Within PET-OMat-S (machine-learned potential), La₂GaSi₂Ge [No. 187] is found to have a formation energy per atom of -0.67 eV atom⁻¹.
Within DFT (PBEsol), SrLaAg₂Sn₂ [No. 164] is found to have a formation energy per atom of -0.60 eV atom⁻¹.
TiSnPtS₆ [No. 146] was studied in DFT (r2SCAN) (remark: doubtful: it includes the strain energy of another functional's geometry), where its formation energy per atom equals -0.77 eV atom⁻¹.
Sr₂Ru₄GaGeAs₂ [No. 38] was studied in DFT (LDA), where its formation energy per atom equals -0.55 eV atom⁻¹.
Within DFT (PBEsol), RuPt₃ [No. 47] is found to have a formation energy per atom of 0.01 eV atom⁻¹.
In₂Al₂N₃As [No. 25] was studied in BEEF-vdW, where its formation energy per atom equals -0.32 eV atom⁻¹.
Within DFT (PBEsol), TiIn₃N₄ [No. 6] is found to have a formation energy per atom of -0.29 eV atom⁻¹.
MgWRh₂ [No. 123] was studied in DFT (r2SCAN), where its formation energy per atom equals -0.33 eV atom⁻¹.
Within hybrid DFT (HSE06), BaCu [P63/mmc] is found to have a formation energy per atom of -0.08 eV atom⁻¹.
ordered Mg₀.₄Zn₀.₂Cd₀.₄O [No. 44] was studied in DFT (LDA), where its formation energy per atom equals -1.84 eV atom⁻¹.
Within DFT (LDA), LiMgSeCl [R3m] (remark: doubtful: it includes the strain energy of another functional's geometry) is found to have a formation energy per atom of -1.55 eV atom⁻¹.
Within hybrid DFT (HSE06), KRbH2F4 [I422] is found to have a formation energy per atom of -2.34 eV atom⁻¹.
Within PET-OMAD-S (machine-learned potential), RuAl₂ [No. 139] is found to have a formation energy per atom of -0.66 eV atom⁻¹.
SrH2CdO2Cl2 [P3m1] was studied in DFT (PBEsol), where its formation energy per atom equals -1.65 eV atom⁻¹.
Within PET-MAD-S 1.6+D3(BJ) (machine-learned potential), SrCaPBr [No. 160] is found to have a formation energy per atom of -1.91 eV atom⁻¹.
Within SevenNet-0 (machine-learned potential), Sn2GeSi [Pmm2] (remark: doubtful: it relaxed to a cell whose proportions differ from the given one's by over 8%) is found to have a formation energy per atom of 0.09 eV atom⁻¹.
KYO₂ [No. 194] was studied in DFT (PBEsol), where its formation energy per atom equals -2.83 eV atom⁻¹.
MgZn₂WN₄ [No. 121] was studied in DFT (LDA) (remark: doubtful: it includes the strain energy of another functional's geometry), where its formation energy per atom equals -0.71 eV atom⁻¹.
Within MACE-MPA-0 (machine-learned potential), ordered AlAs₀.₂₅Sb₀.₇₅ [No. 160] is found to have a formation energy per atom of -0.22 eV atom⁻¹.
Within DFT (r2SCAN), CSi₅ [No. 156] is found to have a formation energy per atom of 0.27 eV atom⁻¹.
Within r2SCAN+D3(BJ), indium bismuthide (InBi) [No. 129] is found to have a formation energy per atom of -0.03 eV atom⁻¹.
Within WC, rubidium dibromoiodide (RbIBr₂) [No. 194] is found to have a formation energy per atom of -1.10 eV atom⁻¹.
Within hybrid DFT (HSE06), K₃H₂F [No. 71] is found to have a formation energy per atom of -1.08 eV atom⁻¹.
MgCdHg2Se4 [I-42m] was studied in PBEsol+D3(BJ) (remark: doubtful: it includes the strain energy of another functional's geometry), where its formation energy per atom equals -0.46 eV atom⁻¹.
RbKMgO₂ [No. 107] was studied in DFT (r2SCAN), where its formation energy per atom equals -1.48 eV atom⁻¹.
HfNiCuAl [F-43m] was studied in RPA@r2SCAN, where its formation energy per atom equals -0.48 eV atom⁻¹.
Within DFT (r2SCAN), Hg₃Zn₄S₇ [No. 119] is found to have a formation energy per atom of -0.65 eV atom⁻¹.
Fe₂Al₃ [No. 164] was studied in MS-PBEl (remark: not the ground state; doubtful: it includes the strain energy of another functional's geometry), where its formation energy per atom equals -0.21 eV atom⁻¹.
TiNbPd2 [P4/mmm] was studied in rMS-RPBEl, where its formation energy per atom equals -0.44 eV atom⁻¹.
Within DFT (PBEsol), SbAu3 [Pmmn] is found to have a formation energy per atom of 0.04 eV atom⁻¹.
Within hybrid DFT (HSE06), TaSi₃C₄ [No. 160] (remark: doubtful: it includes the strain energy of another functional's geometry) is found to have a formation energy per atom of -0.09 eV atom⁻¹.
Within DFT (r2SCAN), AuCuGa₂O₄ [No. 187] is found to have a formation energy per atom of -1.42 eV atom⁻¹.